Sr4Ga3Sn (space group Pmm2) by r2SCAN meta-GGA => average net Bader charge per Sr atom 1.31 e, average net Bader charge per Ga atom -1.25 e, average net Bader charge per Sn atom -1.51 e